Computed values

Calculations on MgS in P42/mnm, No. 136 with PET-MAD-S 1.6+D3(BJ) (machine-learned potential) yield an E_form of -1.69 eV atom⁻¹. Experiment gives MgS (Fm-3m) a formation enthalpy of -346 kJ/mol (298.15 K). Calculations on Sc8SnGe3Se4 in R-3m, No. 166 with PET-OMAD-S (machine-learned potential) yield an E_form of -1.26 eV atom⁻¹. With DFT-LDA, we obtain for Co3Cu in Pmmn, No. 59 (remark: doubtful: it includes the strain energy of another functional's geometry) an E_form of 0.15 eV atom⁻¹. Calculations on Mg2La3In4 in C2/m, No. 12 with DFT-LDA (remark: doubtful: it includes the strain energy of another functional's geometry) yield an E_form of -0.48 eV atom⁻¹. Calculations on rosiaite-type CaSb2O6 with SCAN yield an E_form of -2.12 eV atom⁻¹. With r2SCAN meta-GGA, we obtain for MgY2Zn2Cd2 in C2/m an E_form of -0.34 eV atom⁻¹. Calculations on a freestanding sheet of As3Se4 in R-3m, No. 166 (1L) with PET-OMAD-S (machine-learned potential) (remark: doubtful: it includes the strain energy of another functional's geometry) yield an E_form of -0.04 eV atom⁻¹. With DFT (PBEsol), we obtain for Cd3Zn3S2Te3Se in Pm, No. 6 an E_form of -0.49 eV atom⁻¹. Calculations on Lu5ScIn2O in I4mm with r2SCAN meta-GGA yield an E_form of -0.95 eV atom⁻¹. With r2SCAN meta-GGA, we obtain for Sr2PdCuAs2 in P-6m2, No. 187 an E_form of -1.03 eV atom⁻¹. Calculations on BaGaSnSb3 in P21/m, No. 11 with r2SCAN meta-GGA (remark: doubtful: it includes the strain energy of another functional's geometry) yield an E_form of -0.39 eV atom⁻¹. With SOGGA, we obtain for InAu2SnBi in C2/m, No. 12 an E_form of -0.12 eV atom⁻¹.